Computed values

compound & symmetry & system & method & remark & result \\
\hline
gas-phase reaction CH3CH2CH2N(CH3)CH3 → CH3CH2CH2 + N(CH3)2 & - & - & rev-vdW-DF2//PBE0-D3(BJ) & not checked against measurements & ΔH$_{rxn}$ at 298 K 316.4 kJ mol⁻¹ \\
bare amorphous HfO2 & - & reaction Hf(HCOO)3* + HCOOH(g) → Hf(HCOO)4* + H* (on O) at a top Hf atom (originally bonded to 5 O), 1.19 nm² cell & HSE06-D3(BJ)//r2SCAN+rVV10 & not checked against measurements; a state may be metastable; one patch of a glass that a learned potential made & reaction energy of the ligand's uptake -1.31 eV \\
amorphous SiO2 with 4.1 OH per nm², carrying the product of O-H* + RuCpEt(CO)2 → O-Ru(C5H5)(CO)2* + C2H6 & - & reaction Ru(C5H5)(CO)2* + H2 → RuH(C5H5)(CO)2* + H* (with that H on an atom that held the fragment, and then RuC7H6O2 leaves to the gas), 1.45 nm² cell & r2SCAN+rVV10 & not checked against measurements; one patch of a glass that a learned potential made; the precursor's own reaction is doubtful; the slab has a lower form & activation barrier from the adsorbed state 1.15 eV; transition-state level, with the zero of energy at the separated reactants 1.06 eV; adsorbed-product state energy with respect to the isolated reactants -0.64 eV; overall energy change of reaction from isolated reactants to isolated products 0.25 eV; energy required to desorb the gaseous product 0.90 eV \\
cubic In$_{2}$O$_{3}$ & - & F$_\text{i}$-F$_\text{O}$, defect charge of 0 & r²SCAN & - & mean Bader charge on 3 O atoms at 3.1 Å from the defect centre -1.28 e; net atomic charge from Bader analysis for one O atom 3.3 Å from the center of the defect -1.27 e; net atomic charge from Bader analysis for one O atom 3.4 Å from the center of the defect -1.28 e; net atomic charge from Bader analysis for one In atom 3.5 Å from the center of the defect 1.98 e; net atomic charge from Bader analysis for one O atom 3.5 Å from the center of the defect -1.28 e; net atomic charge from Bader analysis for one O atom 3.9 Å from the center of the defect -1.28 e \\
β-Si$_{3}$N$_{4}$ & - & Mn$_\text{Si}$, charge -2, spin 5/2, about Cs symmetry, nucleus: Si with 4 N at 1.65 to 1.76 Å, 3.13 Å from the atom with the most spin, mean of 2 alike & r2SCAN on HSE06 geometries & the isotropic part lacks core polarization & isotropic hyperfine constant a(²⁹Si) -4.29 MHz; axial spin-dipolar term b of the ²⁹Si A-tensor (A∥ = a$_{iso}$ + 2b) -0.47 MHz \\
free-standing (110) film of 16 cation layers cut from zinc blende (F-43m) AlN & - & indices defined for lattice constants 4.4, 4.4, 4.4 Å, nothing adsorbed & r2SCAN+rVV10 & not checked against measurements & longitudinal surface stress along the 3.08 Å edge of the surface cell (negative if compressive) -1.86 N/m; surface stress component perpendicular to the 3.08 Å axis (positive in tension) 0.14 N/m; abs. shear surface stress (along the 3.08 Å cell axis) 0.01 N/m \\
ReCl$_{3}$⁻ + Cl dissociation channel of electron attachment to an isolated ReCl$_{4}$ molecule & - & - & PBE0-D3(BJ)//ωB97X-D3(BJ) & not checked against measurements; a ground state's spin is unsure & 0 K thermochemical limit for the reaction 0.91 eV \\
the aqueous half-reaction [TiO(OH)3]⁻ + H2O + H⁺ + e⁻ ⇌ [Ti(OH)4(H2O)]⁻ & - & - & r2SCAN-D4/SMD//B3LYP-D4 with no outer waters & the same calculation in ωB97M-V/SMD missed its lab check; the method's mean absolute error on like measurements is 0.26 V & standard redox potential (vs. SHE) -1.35 V \\
Ru(C2H5)Cp adsorbed on Ru(10-15) & - & - & rev-vdW-DF2 & - & net Bader charge of the adsorbate -0.33 e; work-function difference between the surface with and without the adsorbate, one adsorbate per 1.35 nm² -0.70 eV; highest-frequency harmonic mode of the adsorbate 3108 1/cm \\
Ti-alloyed polar Pca2₁ HfO$_{2}$ with Ti on 6.25% of cation sites & - & (001) film under -1% biaxial strain, one quasirandom Hf$_{30}$Ti$_{2}$O$_{64}$ supercell, lowest of the unconstrained polarization-reversal paths found, 32 f.u. reversed & r2SCAN+rVV10 & not checked against measurements & ΔE$_{sw}$ (switching barrier) 33.2 meV per formula unit \\
bare (110) face of molybdenum & - & reaction MoOCl4 → MoOCl3* + Cl* at a full inhibitor layer of trimethoxy(propyl)silane (bound by Si(nPr)(OMe)3 → SiC5H13O2* + CH2O* + ½ H2; 2.0 per nm²), 1.54 nm² surface unit cell & rev-vdW-DF2//r2SCAN+rVV10 & not checked against measurements; the inhibitors move aside, over an unknown barrier & adsorbed-product state energy with respect to the isolated reactants -3.43 eV \\
AlMgY & P$\bar{6}$2m & geometry optimized at the r²SCAN level & r2SCAN+SOC + Boltzmann transport with a constant mean free path & the same calculation in r2SCAN missed its lab check; the mean Hall coefficient's sign depends on the scattering that is assumed; so anisotropic that a polycrystal's value can lie far from the mean & initial slope dρ_H/dB of the ordinary Hall resistivity for B ∥ a at 295 K (negative if electron-like) -38.1 ×10⁻¹⁰ m³/C; weak-field ordinary Hall constant at 295 K for a c-axis field (positive if hole-like) -7.49 ×10⁻¹⁰ m³/C; directional mean of the ordinary Hall coefficient for ω$_{cτ}$ ≪ 1 at 295 K (R$_{H}$ < 0 for electrons) -27.9 ×10⁻¹⁰ m³/C \\
ZnO (P63mc) with S on 2.78% of the O sites (1.2×10²¹ cm⁻³) & - & periodic array of neutral dopants, at the undoped r2SCAN lattice, no spin-orbit coupling & HSE06 on r2SCAN geometries & not checked against measurements & impurity potential seen by electrons 1.05 eV from E$_{C}$ at a crystal momentum transfer of 0.60 Å⁻¹ (rms matrix element × V$_{cell}$) 41 eV Å³ \\
rock salt GaN with Ca on 25% of the cation sites and Zr on 25% of the cation sites & - & stress-free, one quasi-random Ga24Ca12Zr12N48 cell & GGA-PBEsol & not checked against measurements & unit-cell edge length a 4.558 Å \\
AuAl & P21/m & Al on Au's site paired with interstitial Au, lowest such form found, cell with β = 92° & PBEsol + dilute-defect thermodynamics with r2SCAN vibrations & not checked against measurements & log10 of the equilibrium defect concentration per lattice site at 400 °C in the stoichiometric crystal -13.3; log10 of the equilibrium defect concentration per lattice site at 400 °C with 0.2 at.% excess Al -11.2; log10 of the equilibrium defect concentration per lattice site at 400 °C with 0.2 at.% excess Au -15.4 \\
bare (111) face of copper & - & reaction Hf(OiPr)4 → C12H27HfO4* + H* (by C-H scission; Hf(OiPr)4 = tetraisopropoxohafnium) at a full inhibitor layer of butanethiol (bound by BuSH → C4H9S* + ½ H2; 6.1 per nm²), 10 Pa gas pressure, 1.48 nm² cell & transition-state theory on rev-vdW-DF2//r2SCAN+rVV10 & not checked against measurements; a surface atom is drawn up, over an unknown barrier; from a constrained structure, not a true saddle; with estimated vibrations & activation energy for reaction out of the adsorbed state from the Arrhenius equation at 250 °C 3.54 eV; log10 of the rate constant from the adsorbed state in s⁻¹ at 250 °C -22.2; base-10 logarithm of the reactive sticking coefficient, 250 °C -37.0 \\
monoclinic ZrO2 & P21/c & C on O's site next to Si on Zr's site, charge +2, on the O site with 3 Zr at 2.05 to 2.16 Å & r²SCAN & - & net atomic charge from Bader analysis for one O atom 2.8 Å from the center of the defect -1.46 e; mean Bader charge on 2 O atoms at 3.1 Å from the defect centre -1.31 e; net atomic charge from Bader analysis for one Zr atom 3.4 Å from the center of the defect 2.63 e; mean Bader charge on 2 O atoms at 3.4 Å from the defect centre -1.33 e; net atomic charge from Bader analysis for one O atom 3.5 Å from the center of the defect -1.38 e; net atomic charge from Bader analysis for one O atom 4.3 Å from the center of the defect -1.30 e \\
adsorbate-free Co (0001) facet & - & surface Co atom (bonded to 9 Co, and to N of the adsorbate; 0.2 Å above the adsorbate-free surface's top heavy atom) beside reacted N2O (split into N2 (on Co) and O (on Co)), areal coverage of 1.19 per square nanometer & r2SCAN on r2SCAN+rVV10 geometries & other products may be lower & atoms-in-molecules (AIM) charge on Co in the ground state 0.14 e; Bader charge of Co with the core hole (hole charge included) 0.05 e; ground-state local spin moment of Co 1.56 Bohr magnetons; local spin moment m$_{s}$(Co) with the core hole present 0.42 Bohr magnetons \\
In-Ga-Zn oxide (amorphous, 1:1:2 metal atomic ratio) & - & H atom (neighbours Zn at 1.75 Å (which has 5 O); nearest O at 2.28 and 2.49 Å) with the most spin in its sphere at interstitial H (charge 0; as H on metal; nearest metals Zn at 1.7 Å, Zn at 2.3 Å, In at 2.7 Å, Ga at 2.7 Å and Zn at 3.0 Å) & r²SCAN & a learned potential made the glass; this form is never the stable one in HSE06 & A$_{iso}$(¹H) 1001 MHz; ¹H hyperfine coupling tensor principal component (smallest in magnitude) 998 MHz; intermediate-magnitude principal value of the ¹H hyperfine tensor 1001 MHz; ¹H hyperfine interaction along the principal axis of strongest coupling 1004 MHz \\
amorphous In-Zn oxide (In:Zn = 1:3) & - & Zn atom (bonded to 4 O at 1.91 to 2.08 Å), defect-free, quenched sample 3 & LAK on r2SCAN geometries & such values missed their lab check; a learned potential made the glass & C_Q(⁶⁷Zn) 21.6 MHz \\
C$_{2}$H$_{3}$Cl → CHClCH + H (gas phase) & - & parent molecule: chloroethylene & r2SCAN-D4//ωB97X-D3(BJ) & not checked against measurements & BDE at 0 K 4.55 eV \\
Zr(CH3)2Cp adsorbed on Si-terminated ZrSi2(021) (axes c < a < b) & - & - & r2SCAN+rVV10//rev-vdW-DF2 & the same calculation in rev-vdW-DF2 missed its lab check & energy of formation from Zr(s), CH$_{4}$(g) and H$_{2}$(g) 4.72 eV \\
clean TiN(100) surface & - & reaction hexyne → C6H9* + H* (by C-H scission, with the H going to the surface's N; hexyne = 3-hexyne), 1.16 nm² surface unit cell & r2SCAN+rVV10 & not checked against measurements & adsorbed-product state energy with respect to the isolated reactants -0.33 eV \\
adlayer of WCp on W(110) & - & 1.78 nm² surface supercell & rev-vdW-DF2 & - & WF at 2.8 per nm² 3.69 eV; mean atoms-in-molecules (Bader) net charge per adsorbate at 2.8 per square nanometre -0.10 e; WF at 3.4 per nm² 3.55 eV; mean atoms-in-molecules (Bader) net charge per adsorbate at 3.4 per square nanometre -0.20 e; WF at 3.9 per nm² 3.50 eV; mean atoms-in-molecules (Bader) net charge per adsorbate at 3.9 per square nanometre -0.33 e \\